| Crystal | Symmetry | Functional | Enthalpy of formation [eV/atom] |
|---|---|---|---|
| YRuPd | Imma | PBEsol | -0.50 |